Simulation summary

Q: What does MGGAC give for the (10-10) surface of barium copper silicide (BaCu2Si) (space group P63/mmc, no. 194) (7.2 Å thick)?
A: The calculated band gap is 0.00 eV.

Task: estimate the PBEsol result for tungsten titanium vanadium oxide (WTi2VO8) (space group Cmmm, no. 65) (remark: not the ground state).
Answer: density of states within about 0.4 eV of the Fermi level 0.493 states/eV per atom, spin polarisation near the Fermi level 40.69 % and largest spin moment on one atom 1.471 μB

Task: estimate the PET-OMat-S (machine-learned potential) result for Ta4Nb (space group I4/m).
Answer: shear modulus (Hill average) 30.02 GPa, Young's modulus (Hill average) 85.42 GPa, elastic constant C11 225.7 GPa, elastic constant C12 165.2 GPa, elastic constant C13 161.4 GPa and elastic constant C33 228.0 GPa

Q: What does SevenNet-0 (machine-learned potential) give for Ti7Fe5Co intermetallic (space group Cm, no. 8)?
A: The bulk modulus is 121 GPa.

Q: What does MS1 give for a nanosheet of hafnium titanium tin sulfide (HfTiSnS6) (space group R3, no. 146) (number of layers: 1) (remark: doubtful)?
A: The electron affinity is 5.83 eV.

Task: estimate the GW (G0W0@r2SCAN) result for tetragonal BaWO4.
Answer: calculated widest gap near the Fermi level 7.213 eV and calculated gap between filled and empty levels 7.213 eV

Task: estimate the SCAN result for beryllium mercury sulfide (BeHg3S4) (space group P-43m, no. 215).
Answer: volume 22.2 Å³ per atom

Q: What does mBEEF give for yttrium manganese platinum silicide (Y2MnPt3Si4) (space group P-4m2, no. 115)?
A: The density of states within about 0.4 eV of the Fermi level is 0.491 states/eV per atom.